Simulation summary

- monoclinic HfO2 (P21/c), F on O's site next to interstitial N, charge +1, spin 1/2, on the O site with 3 Hf at a mean 2.08 Å, about C1 symmetry, nucleus: Hf with 7 O at 2.04 to 2.31 Å and 1 N at 2.78 Å, 2.78 Å from the atom with the most spin: HSE06 hybrid DFT (remark: this charge is never the stable one; the isotropic part lacks core polarization) hafnium-177 hyperfine interaction tensor eigenvalue closest to zero -2.29 MHz, ¹⁷⁷Hf HFC principal value Aii (second largest in magnitude) -3.67 MHz, largest-magnitude principal value of the ¹⁷⁷Hf hyperfine tensor -4.64 MHz